MS-PBEl gives titanium vanadium nitride (TiVN$_{2}$) [R$\bar{3}$m] (-1.2% strain applied along the [11$\bar{2}$0] axis) a mean density of states in a window of roughly ±0.2 eV centred on E$_{F}$ of 0.513 states/eV per atom and a ⟨v$_{F}$⟩ of 4.905 10⁵ m/s.
r2SCAN predicts that ordered W$_{0.75}$Mo$_{0.25}$O$_{3}$ [Pmm2] ((010) plane strained biaxially by -1%) has an E$_{strain}$ of 2.344 meV atom⁻¹ and an average in-plane stress (tensile positive) of -2.440 GPa.
OFR2 gives ordered YSe$_{0.8}$S$_{0.2}$ [I4/mmm] (remark: doubtful: it includes the strain energy of another functional's geometry) an E$_{form}$ of -2.0 eV atom⁻¹.
PET-OMat-S (machine-learned potential) gives Ba$_{3}$Al$_{2}$GeSi [C2/c] an E$_{form}$ of -0.4 eV atom⁻¹.